DFT results

## TiAl [Fd-3m]
PBEsol results
density of electronic states g(E) within roughly 0.2 eV on either side of the Fermi level: 1.073 states/eV per atom
average vF: 2.916 10⁵ m/s
spin polarization near the Fermi level: -19.30 %
direction-averaged Drude plasma frequency: 4.285 eV
mean ρ0 × λ over crystal directions: 9.525 10⁻¹⁶ Ω m²

## LaAg2Ga2 [I4/mmm]
rev-vdW-DF2 results
density of electronic states g(E) within roughly 0.2 eV on either side of the Fermi level: 0.531 states/eV per atom

## Lu4CS2 [Cmmm]
HSE06 results
density of electronic states g(E) within roughly 0.2 eV on either side of the Fermi level: 0.319 states/eV per atom

## Ti2SiAsTe2 [P-4m2]
SCAN+rVV10 results
density of electronic states g(E) within roughly 0.2 eV on either side of the Fermi level: 0.327 states/eV per atom

## TaW3Mo2 [Cmm2]
HISS results
density of electronic states g(E) within roughly 0.2 eV on either side of the Fermi level: 0.311 states/eV per atom

## iron monoboride [P-6m2]
MS-PBEl results
density of electronic states g(E) within roughly 0.2 eV on either side of the Fermi level: 0.404 states/eV per atom
average vF: 3.909 10⁵ m/s

## orthorhombic Cu2GeSe3 [Imm2], -1% biaxial strain in the (001) plane
r2SCAN results
density of electronic states g(E) within roughly 0.2 eV on either side of the Fermi level: 0.118 states/eV per atom
strain energy: 1.057 meV atom⁻¹
mean in-plane normal stress in the tension-positive convention: -0.799 GPa

## Ta2PtGa3 [R-3m]
WC results
density of electronic states g(E) within roughly 0.2 eV on either side of the Fermi level: 0.396 states/eV per atom

## Hf2CdC [R3m]
HSE03 results
density of electronic states g(E) within roughly 0.2 eV on either side of the Fermi level: 0.440 states/eV per atom
average vF: 4.467 10⁵ m/s

## AgSbSn2 [P4/mmm]
SCAN+rVV10 results
density of electronic states g(E) within roughly 0.2 eV on either side of the Fermi level: 0.532 states/eV per atom
average vF: 9.141 10⁵ m/s

## SrMgGaGe2 [I-4m2]
optB86b-vdW results
density of electronic states g(E) within roughly 0.2 eV on either side of the Fermi level: 0.330 states/eV per atom

## Lu2SnSe [R-3m], at the lattice parameters of La2SnSe
LDA results
density of electronic states g(E) within roughly 0.2 eV on either side of the Fermi level: 0.230 states/eV per atom
average vF: 4.565 10⁵ m/s